An O atom (bonded to 3 In and 1 Zn; 2.76 Å from the defect) at an O vacancy (charge +2; the missing O was bonded to 1 In and 2 Zn; nearest metals In at 2.2 Å, Zn at 2.4 Å, Zn at 2.5 Å, Ga at 2.7 Å and Ga at 2.8 Å) in amorphous InGaZnO$_{4}$ was studied in HSE06 on r²SCAN geometries (remark: such values missed their lab check; a learned potential made the glass), where its nuclear quadrupole coupling constant C_Q of ¹⁷O equals 3.51 MHz.